Simulation summary

We ran ωB97M(2)//PBE0-D3(BJ) on the gas-phase reaction SnH3(OMe) → SnH4 + HCHO (remark: not checked against measurements) and found that its reaction enthalpy at 298 K is 97.0 kJ mol⁻¹.
When the gas-phase dissociative ionization e⁻ + Ge2H6 → GeH2(GeH3)⁺ + H + 2 e⁻ is calculated with ωB97M-V//ωB97X-D3(BJ) (remark: not checked against measurements), the reaction threshold energy from thermochemistry at 0 K is 10.82 eV.
When the etch step (*Si)SiCl3 + H(g) → *Si• + SiHCl3(g) (H• breaking the last Si-Si back bond) on Si(111) with a full layer of H, one on each top Si atom (lateral cell area of 1.15 nm²) is calculated with RPBE//r2SCAN+rVV10 (remark: r2SCAN+rVV10 missed its lab check on barriers; no saddle was found; semilocal DFT tends to lower or remove radicals' barriers), the effective barrier including desorption, defined as the largest rise from any state to a later state is 0.00 eV.
When the first intermediate in the aqueous cleavage of the Si-O bond of Si(OH)F2-OSiH3 (a cluster model of SiO2) by water (helped by H3PO4) (3 further explicit waters, etchant at 1 mol/L, associative path; at this point: adduct) is calculated with B3LYP-D4/C-PCM, the internuclear distance of the scissile Si–O bond to the leaving group is 1.637 Å.
When the reaction 1/2 [IrCl3]2(g) + 3 HCOOH(g) → Ir(s) + 3 CO2(g) + 3/2 H2(g) + 3 HCl(g) is calculated with optB88-vdW//rev-vdW-DF2 (remark: this method missed its lab check, putting depositions too far uphill), the electronic reaction energy ΔE$_r$ is -1.79 eV, the Gibbs free energy change at 200 °C for gaseous reactants and products each at 1 bar is -4.62 eV, the Gibbs free energy change at 300 °C for gaseous reactants and products each at 1 bar is -5.09 eV and the Gibbs free energy change at 400 °C for gaseous reactants and products each at 1 bar is -5.57 eV.
We ran r2SCAN+rVV10 on polar Pca2₁ Hf$_{0.5}$Zr$_{0.5}$O$_2$ containing Gd on 12.5% of cation sites together with compensating O-site vacancies on 3.12% of O sites (single-domain (111) epitaxial film at 0% in-plane biaxial strain, single Hf$_{14}$Zr$_{14}$Gd$_4$O$_{62}$ SQS, 1 ∥ long axis, 3 ∥ polarization defined relative to the fluorite phase) (remark: not checked against measurements) and found that its C44 is 74 GPa, its C55 is 62 GPa and its C66 is 98 GPa.
We ran LDA on the antipolar Pbca phase of HfO$_2$ with 18.8% Ge substitution on the cation sublattice (fully relaxed, single Hf$_{26}$Ge$_6$O$_{64}$ SQS) (remark: not checked against measurements; the monoclinic phase is strongly distorted) and found that its energy relative to the m-phase is 96.5 meV per formula unit.
We ran RPBE//rev-vdW-DF2 on the reaction Mo(CH2CHCH2)Cp(CO)2(g) + 6 O3(g) → Mo(s) + 10 CO2(g) + 5 H2(g) (remark: this method missed its lab check, putting depositions too far uphill) and found that its electronic reaction energy ΔE$_r$ is -44.90 eV, its Gibbs free energy change at 200 °C for gaseous reactants and products each at 1 bar is -50.17 eV, its Gibbs free energy change at 300 °C for gaseous reactants and products each at 1 bar is -51.15 eV and its Gibbs free energy change at 400 °C for gaseous reactants and products each at 1 bar is -52.13 eV.
We ran HSE06-D3//r2SCAN+rVV10 on MeOH adsorbed on amorphous Si2N2O with 1.7 NH2, 3.4 OH and 3.4 NH per nm² (not dissociated, surface concentration 0.85E14 cm-2) (remark: not checked against measurements; one small patch, and a learned potential made the glass; the surface is metastable, as it has a lower form) and found that its adsorption energy (negative if bound) is -0.93 eV.
When a niobium substitutional on hafnium (Nb$_{Hf}$) in baddeleyite-type HfO$_2$ is calculated with DD-RSH-CAM (remark: less sure for a partly filled d or f shell; this method missed its lab check), the E(+/0) - E$_{VBM}$ is 4.33 eV, the E$_{CBM}$ - E(+/0) is 2.45 eV, the E(0/−) - E$_{VBM}$ is 5.12 eV and the E$_{CBM}$ - E(0/−) is 1.67 eV.
We ran LAK on r2SCAN geometries on an O atom (bonded to 2 In, 1 Ga and 1 Zn; 2.48 Å from the defect) at interstitial H (charge +1; as a hydroxyl; nearest metals Zn at 2.2 Å, Ga at 2.5 Å, In at 2.6 Å, In at 2.9 Å and In at 2.9 Å) in a-In–Ga–Zn–O with cation ratio In:Ga:Zn = 3:1:2 (remark: such values missed their lab check; a learned potential made the glass) and found that its C_Q (e²qQ/h) of ¹⁷O is 2.94 MHz.
We ran r2SCAN ΔSCF on an O atom (neighbours Ga at 2.00 Å (which has 5 O), Zn at 2.10 Å (4 O), In at 2.14 Å (5 O), In at 2.43 Å (6 O); 1.91 Å from the defect) at an O vacancy (charge +2; the missing O was bonded to 2 In and 2 Ga; nearest metals Ga at 2.0 Å, Ga at 2.3 Å, In at 2.5 Å, In at 2.5 Å and Ga at 3.0 Å) in a-InGaZnO$_4$ (cooling rate 3 K/ps) (remark: not checked against measurements; a learned potential made the glass; without the cell's charged background, about 0.2 eV higher per unit of positive charge) and found that its O 1s chemical shift in binding energy, referenced to the average of all O sites in the defect-free film is 0.29 eV.
We ran PBEsol ΔSCF on r2SCAN+rVV10 geometries on a C atom (in C6H18HfN3; bonded to 3 H and N; one of 6 alike) of the adsorbed product of the step Hf(NMe2)4 → Hf(NMe2)3* + NMe2* on pristine GaN (10$\bar{1}$0) facet (adsorption density 1.01 nm⁻²) (remark: its lab check passed, but had no case like this; the product may have lower forms) and found that its C 1s core-electron binding energy (CEBE) from the adsorbate-free substrate's vacuum level on a scale anchored to one measured line is 291.32 eV.
We ran PBEsol ΔSCF on r2SCAN+rVV10 geometries on a C atom (in C7H5O2Ru; bonded to H, 2 C and Ru; one of 5 alike) of the adsorbed product of the step O-H* + RuCpEt(CO)2 → O-Ru(C5H5)(CO)2* + C2H6 on α-cristobalite SiO2(101) with 4.9 single silanols per nm² (coverage 0.61 per nm²) (remark: its lab check passed, but had no case like this; the product may have lower forms) and found that its C 1s core-electron binding energy (CEBE) from the adsorbate-free substrate's vacuum level on a scale anchored to one measured line is 291.40 eV.
We ran B2GP-PLYP-D3(BJ)//ωB97X-D3(BJ) on F⁻ formation from gaseous MoSF$_2$ by electron-induced ion-pair dissociation, leaving MoSF⁺ (remark: not checked against measurements; spin-contaminated) and found that its reaction threshold energy from thermochemistry at 0 K is 10.39 eV.
We ran r2SCAN+rVV10 on antipolar orthorhombic (Pbca) ZrO2 with Ce on 3.12% of the cation sites (stress-free, one quasi-random Zr31CeO64 cell) and found that its effective coordination number of Ce is 6.8, its average bond length of Ce is 2.264 Å, its effective coordination number of Zr is 6.8, its average bond length of Zr is 2.151 Å, its effective coordination number of O is 3.4 and its average bond length of O is 2.151 Å.
We ran ωB97X-D3(BJ) on gaseous Zr(OOH)Cl3 and found that its dipole moment μ is 2.52 D.
When SiCl$_3$CH$_3$ dissociation into CH$_3$ and SiCl$_3$ on the Si-terminated (011) surface of MnP-type RhSi (lattice axes b < a < c) is calculated with r2SCAN+rVV10//rev-vdW-DF2 (remark: the same calculation in rev-vdW-DF2 missed its lab check; a structure isn't fully relaxed), the reaction barrier measured from the adsorbed reactant is 1.98 eV and the TS energy vs. gas-phase reactant is 1.44 eV.
We ran r2SCAN with semicore states on an O atom (bonded to 2 In and 1 Ga at 1.91 to 2.12 Å) in a-InGaO (In:Ga = 1:1) (defect-free quenched configuration #2) (remark: such values missed their lab check; a learned potential made the glass) and found that its C_Q (e²qQ/h) of ¹⁷O is 5.91 MHz.
When the reaction [CHO2]* + Mo(CO)6 → [CHO2]Mo(CO)5* + CO at a full inhibitor layer of HCOOH (bound by HCOOH + OH* → CHO2* + H2O; 4.5 per nm²), less one molecule per cell, on amorphous Al2O3 with 7.2 OH per nm² (1.11 nm² cell, gas at 10 Pa) is calculated with transition-state theory on rev-vdW-DF2//r2SCAN+rVV10 (remark: not checked against measurements; an unconfirmed saddle; one patch of a glass that a learned potential made; the slab has a lower form; with estimated vibrations), the log10 of the net turnover frequency in s⁻¹ at 150 °C, neglecting competing reactions is -11.1, the log10 of the net turnover frequency in s⁻¹ at 250 °C, neglecting competing reactions is -9.0 and the log10 of the net turnover frequency in s⁻¹ at 350 °C, neglecting competing reactions is -7.6.
When RP-structured Ba$_2$HfO$_4$ (stress-free, space group I4/mmm, the ideal Ruddlesden-Popper cell's axes a ≤ b, single domain at 0 K and fixed strain) is calculated with LDA, the static ε$_r$ (E ∥ a) is 40.9, the b-axis static k value is 40.9 and the static relative permittivity along the c axis is 18.8.
When Ni vacancy (V_Ni) in amorphous Ni$_{50}$Zr$_{50}$ (mean of the per-site values) is calculated with PBEsol on r2SCAN geometries (remark: not checked against measurements; a learned potential made the glass; only 2 sites gave a value; sites were chosen for an easy hop of the host's atom), the E$_f$ (vs. bulk Ni) is 1.52 eV.
We ran PBEsol on r2SCAN+rVV10 geometries on H⁺ bound to O at the 180° (100) domain wall in orthorhombic Pca2_1 ZrO$_2$ (3-coordinate O site, defect at (0.25, 0.75, 0.25) of the nonpolar prototype cell, charge state +1, one per 51 Å² of a wall that preserves the tetragonal pattern and polar-layer registry and moves with each O staying in its cation tetrahedron) (remark: not checked against measurements; the fixed cell favours places midway through a step; depends on the cell's width; a lower path may be missing; uncorrected for its images' field, which can attract the wall) and found that its E$_b$ (wall step through the defect, easier direction) is 0.493 eV, its barrier to the wall stepping through the defect in the less favorable direction is 0.562 eV, its highest overall energy barrier for domain-wall motion past the defect in the easier direction is 0.605 eV and its overall energy barrier for the domain wall to pass the defect, harder direction is 0.610 eV.
When the gas-phase reaction Ru(PhEt)(dmbd) → Ru(PhEt) + dmbd (PhEt: ethylbenzene, dmbd: 2,3-dimethylbutadiene) is calculated with a collision-limit estimate on CCSD(T)//PBE0-D3(BJ) (remark: not checked against measurements), the log10 of the upper-bound first-order rate constant (s⁻¹) in the high-pressure limit at 200 °C is -21.3, the log10 of the upper-bound first-order rate constant (s⁻¹) in the high-pressure limit at 300 °C is -14.0 and the log10 of the upper-bound first-order rate constant (s⁻¹) in the high-pressure limit at 400 °C is -8.8.
When SiICH$_2$CHCH$_2$ adsorbed at the (011) face of PtSi with Si termination (axis convention b < a < c) is calculated with optB88-vdW//rev-vdW-DF2 (remark: the same calculation in rev-vdW-DF2 missed its lab check), the formation energy relative to CH$_4$(g), SiH$_4$(g), HI(g) and H$_2$(g) is 0.19 eV.
When the reaction Ru(C6H6)* + O* → Ru(cyclo[CCHCHCHCHCH])* + OH* on Ru(10-11) is calculated with harmonic transition-state theory on r2SCAN+rVV10//rev-vdW-DF2 (remark: the same calculation in rev-vdW-DF2 missed its lab check on barriers), the log10 of the site-normalized forward rate constant in s⁻¹ at unit coverages, 200 °C is -3.4, the log10 of the site-normalized forward rate constant in s⁻¹ at unit coverages, 300 °C is -0.3, the log10 of the site-normalized forward rate constant in s⁻¹ at unit coverages, 400 °C is 1.8 and the log10 of the reverse reaction rate per site in s⁻¹ at unit coverages and 300 °C is 1.9.
When a near-interfacial H_i defect in a heterostructure of HfO$_2$/SiO$_2$ on Si$_{0.75}$Ge$_{0.25}$(001) epitaxially strained to Si (0.6 Å into the amorphous SiO2 from interface 4, the lower (001) face of Si0.75Ge0.25 against SiO2, bonded to 2 Si at charge +1, bonded to 1 Si at charge -1) is calculated with TASK (remark: one site in one model; a metastable level in HSE06; its depth differs with its charge; the same calculation in HSE06 missed its lab check), the thermodynamic charge transition level ε(+1/-1) referenced to the Si$_{0.75}$Ge$_{0.25}$ valence band maximum is 0.15 eV.
We ran RPBE//rev-vdW-DF2 on the reaction CoCp(CO)2(g) + 16/7 Al(CH3)3(g) → CoAl(s) + 9/7 Al(CH3)2Cp(g) + 2 CO(g) + 20/7 CH4(g) (remark: this method missed its lab check, putting depositions too far uphill) and found that its electronic reaction energy ΔE$_r$ is -0.90 eV, its Gibbs free energy change at 200 °C for gaseous reactants and products each at 1 bar is -2.26 eV, its Gibbs free energy change at 300 °C for gaseous reactants and products each at 1 bar is -2.53 eV and its Gibbs free energy change at 400 °C for gaseous reactants and products each at 1 bar is -2.79 eV.
When copper in an interstitial position (Cu$_{i}$) in zinc-blende SiC (most stable configuration on the diffusion path) is calculated with r2SCAN (remark: not checked against measurements), the ΔV$_{rel}$ (q = +1, E$_F$ = E$_V$) is 10.2 Å³ and the relaxation volume in charge state +1 with the Fermi level at the conduction band minimum is 9.8 Å³.
When the bond-breaking step that turns adsorbed SiCl$_2$I into adsorbed SiClI plus chlorine adatom on Ni/Si-terminated NiSi(111) is calculated with optB88-vdW//rev-vdW-DF2 (remark: not checked against measurements; the surface itself rearranges; a bond is so stretched that an adsorbate may be little more than its pieces), the reaction energy relative to isolated adsorbed species, without coadsorbate interactions is -0.61 eV.
We ran r2SCAN-D4//ωB97X-D3(BJ) on gaseous PtO2 (name: platinum dioxide) (remark: not checked against measurements) and found that its EA_v is 2.43 eV and its adiabatic electron affinity EA_ad is 2.73 eV.
We ran PBEsol + Boltzmann transport with a constant mean free path on BaIr2Si2 (space group P21/c) (r2SCAN structure, axes b < c < a) (remark: not checked against measurements) and found that its three-axis average of the transverse orbital MR at a field-mean free path product of 100 T nm is 1.7 %, its three-axis average of the transverse orbital MR at a field-mean free path product of 1000 T nm is 59 %, its orbital Δρ/ρ (B ∥ I, three-axis average, Bℓ = 100 T nm) is 0.84 % and its orbital Δρ/ρ (B ∥ I, three-axis average, Bℓ = 1000 T nm) is 18 %.